[rev-vdW-DF2] reaction Ru(chd)(CO)3* + O* → Ru(cyclo[CH2CHCHCHCHCH])(CO)3* + OH* on Ru(0001), chd: 1,3-cyclohexadiene: dTS(C-H), breaking bond = 1.47 Å, H-O separation at the saddle point for the nascent bond = 1.22 Å, ν‡ (magnitude of the imaginary frequency, fixed slab) = 1504 cm⁻¹, net Bader charge of the adsorbate at the transition state = -1.97 e, zero-point energy contribution to the forward activation barrier = -0.17 eV